According to r2SCAN molecular dynamics, the recoil ejection of Cl from the surface of Si0.5Ge0.5(100)-(2×1), with one H on each dimer atom, then modified (H replaced by Cl: 3.3 per nm²) (kick along the outward normal to the Cl atom, which has 1 Cl-Si bond to the surface and is outermost, 1.22 nm² cell at 0 K, one trajectory after a recoil of 5.075 eV) has a peak retarding force on the recoiling chlorine atom of 2.57 eV/Å, a Cl rise at F_max of 0.60 Å, an exit angle relative to the surface normal as the chlorine breaks free of 20 degrees, an E_kin,∥(Cl) on clearing the surface of 0.07 eV, a slab kinetic energy at the moment of Cl escape of 0.39 eV and a largest slab-atom displacement at the moment the ejected Cl comes clear of 0.28 Å.